{"compound": "Zn2AcPN4", "space_group": "#121", "method": "PET-MAD-S 1.6+D3(BJ) (machine-learned potential)", "elastic tensor component C44 [GPa]": 81.26, "Poisson's ratio (Voigt–Reuss–Hill average)": 0.318, "vL (polycrystal) [km/s]": 5.885, "speed of sound (shear waves, polycrystal) [km/s]": 3.042, "θD from the mean sound velocity [K]": 440.3}
{"compound": "BaZn2Sn3", "space_group": "P6/mmm", "method": "SevenNet-0 (machine-learned potential)", "elastic tensor component C44 [GPa]": 5.26, "Poisson's ratio (Voigt–Reuss–Hill average)": 0.406, "vL (polycrystal) [km/s]": 2.824, "speed of sound (shear waves, polycrystal) [km/s]": 1.125, "θD from the mean sound velocity [K]": 125.5}